Simulation summary

## Sn₃SiC₄ (P4̄3m, No. 215), +1% biaxial strain in the (001) plane
RPBE results
remark: doubtful: the k-points may have missed a band edge, or a crossing of bands
electron band mass: 0.38 mₑ

## In₄Se₃S (P6̄m2, No. 187)
PBE+D3(BJ) results
electron band mass: 0.08 mₑ

## RbLuAsI (R3m, No. 160), at 4 GPa
PBE results
electron band mass: 0.66 mₑ

## ilmenite-type MnNiO₃ (R3̄, No. 148)
r2SCAN results
electron band mass: 2.79 mₑ

## Ga₄Br₇ (R3̄m, No. 166), -0.75% biaxial strain in the (0001) plane
PBEsol results
electron band mass: 0.45 mₑ

## Cd₃SSe₂ (R3, No. 146), +1% biaxial strain in the (0001) plane
PBEsol results
electron band mass: 0.07 mₑ

## Na₂Pd₃Se₄ (Fddd, No. 70)
PBEsol results
electron band mass: 0.40 mₑ

## LaHfNO₂ (Pmma, No. 51), on the lattice of LaTiNO2
MS2 results
electron band mass: 0.47 mₑ

## Mg₂HfSiO₆ (Cc, No. 9)
AM05 results
electron band mass: 0.44 mₑ

## InGaS₂ (P6̄m2, No. 187)
PBE+D3(BJ) results
electron band mass: 0.17 mₑ

## CSiO4 (P-6m2)
r2SCAN results
electron band mass: 0.68 mₑ

## Sn₄S₇Se (Pm, No. 6)
LDA results
remark: doubtful
electron band mass: 0.33 mₑ

## Hf₃ZrO₈ (I4̄2m, No. 121)
PBE results
electron band mass: 0.88 mₑ

## Ag3AsS3 (R3c), +3% uniaxial strain along [0001], other dimensions held
PBEsol results
electron band mass: 0.45 mₑ

## RbScO₂ (P6₃/mmc, No. 194), -4.5% biaxial strain in the (0001) plane
LDA results
electron band mass: 0.54 mₑ

## GeSiO₄ (Cmmm, No. 65)
LDA results
electron band mass: 0.35 mₑ

## Ga₂AlBN₄ (Pm, No. 6), -3% biaxial strain in the (001) plane
PBE results
electron band mass: 0.36 mₑ

## ZrSiC₂ (P3m1, No. 156)
PBEsol results
remark: doubtful
electron band mass: 0.50 mₑ

## Ca2HfSnO6 (Fm-3m), at 4.5 GPa
optB88-vdW results
electron band mass: 0.37 mₑ

## PbZrO₂Se (P4mm, No. 99)
AM05 results
remark: doubtful
electron band mass: 0.56 mₑ

## InGa₅P₃As₃ (P3m1, No. 156), at 1.5 GPa
r2SCAN results
electron band mass: 0.12 mₑ

## KRbY₂Cd₂As₄ (Cm, No. 8), +3% biaxial strain in the (001) plane, other dimensions held
PBE results
remark: doubtful
electron band mass: 0.26 mₑ

## In₂AlPAs₂ (Cm, No. 8)
vdW-DF results
electron band mass: 0.08 mₑ

## low cristobalite (silicon(IV) oxide)
PBEsol results
electron band mass: 0.54 mₑ
observed: SiO2 (amorphous): electron mass 0.5 m_e (film, tunnelling effective mass, thermally grown thin oxide, Fowler-Nordheim tunnelling)

## RbLiTa₂O₆ (Amm2, No. 38)
PBE results
electron band mass: 0.51 mₑ

## ScAlO3 (R3c)
revPBE results
electron band mass: 3.20 mₑ

## TiSnS₄ (P3m1, No. 156)
PBE+D3(BJ) results
electron band mass: 0.78 mₑ

## disodium carbonate (Na₂CO₃) (C2/m, No. 12)
PBE+D3(BJ) results
electron band mass: 0.61 mₑ

## In₂GaAl₂Sb₅ (Cm, No. 8), -4.5% biaxial strain in the (001) plane
r2SCAN results
electron band mass: 0.15 mₑ

## SrAl₂TiO₆ (P4/mmm, No. 123)
r2SCAN results
electron band mass: 0.98 mₑ

## CdZn₄O₅ (I4̄m2, No. 119), on the lattice of MgZn4O5
AM05 results
electron band mass: 0.12 mₑ

## ditantalum pentoxide (Ta₂O₅) (Pmmn, No. 59)
mBJ results
electron band mass: 0.56 mₑ